Calculated properties

| formula | case | functional | remark | result |
|---|---|---|---|---|
| amorphous Ga-Zn oxide (Ga:Zn = 1:2) | O atom (bonded to 1 Ga and 3 Zn at 1.84 to 2.05 Å), defect-free, quenched sample 4 | r2SCAN with semicore states | such values missed their lab check; a learned potential made the glass | electric quadrupole coupling constant C_Q of the O-17 nucleus -2.13 MHz |
| cubic boron nitride | vacancy–hydrogen complex (V_B–Hᵢ), charge -1, spin 1/2, about Cs symmetry, nucleus: N with 3 B at 1.48 to 1.50 Å, 2.77 Å from the atom with the most spin, mean of 2 alike | PBEsol on HSE06 geometries | - | isotropic ¹⁴N hfcc 9.02 MHz; dipolar hyperfine coupling T of ¹⁴N (A∥ = A_iso + 2T) 6.06 MHz; ¹⁴N NQCC -1.94 MHz; spin-up minus spin-down electron count in the atom's Voronoi cell 0.112 electrons |
| 4H-silicon carbide | aluminum–carbon complex (Al_Si–Cᵢ), 4H polytype, charge -1, on the Si site with 4 C at 1.88 to 1.89 Å and the C site with 4 Si at 1.88 to 1.90 Å, atom: Si with 5 C at 1.85 to 1.93 Å, 1.9 Å from the defect | PBEsol ΔSCF on r2SCAN geometries | such values missed their lab check; the frozen core may make Si's shifts 10 to 20% too large | Si 2p XPS chemical shift vs. the equivalent site in the defect-free crystal -0.58 eV; Si 2p core-level binding energy shift relative to the average over Si sites in the perfect crystal -0.56 eV |
| (101̄0) face of AlN whose topmost Al atoms each carry one NH₂ and whose topmost N atoms each carry one H | band of the N-H stretch of NH bonded to three Al (one mode per cell) at the reacting site before the step N-H* + N-Hf(NH2)3* → (N)2Hf(NH2)2* + NH3 (earlier: HfCl4 binds at N-H and loses Cl as HCl, then NH3 replaces the grafted group's Cl with NH2, releasing HCl (three times)), slab model with a cell area of 0.9 nm² | r2SCAN+rVV10 | not checked against measurements | infrared intensity per cell for polarization perpendicular to the surface 4.1 km/mol |